Simulation summary

## α-quartz GeO2 in P3121, F on O's site next to interstitial H, charge 0, C1 symmetry
r²SCAN results
bond length H-Ge (at the defect): 1.488 Å
bond length F-Ge (at the defect): 1.739 Å
net spin moment: 0 μB